Calculated properties

Crystal	System	Functional	Remark	Quadrupole coupling C_Q of ⁶⁷Zn [MHz]
a-InGaZnO4	Zn atom (bonded to 4 O; to 5 O without the defect; 2.41 Å from the defect) at interstitial H (charge -1; as a hydroxyl; nearest metals Zn at 2.4 Å, Ga at 2.5 Å, Ga at 2.5 Å, In at 2.7 Å and Zn at 3.2 Å)	HSE06 on r2SCAN geometries	such values missed their lab check; a learned potential made the glass; metals trap two of the electrons, and in HSE06 such forms are almost never as stable as charge +1; includes a lasting rearrangement of the glass	26.0